Sr4RuNbO8 (Cmmm) by DFT-r2SCAN -> volume 14.2 Å³ per atom
CuInMg₂S₄ (Pmn2₁) by r²SCAN+rVV10 -> density 3.39 g/cm³, cohesive energy 3.96 eV/atom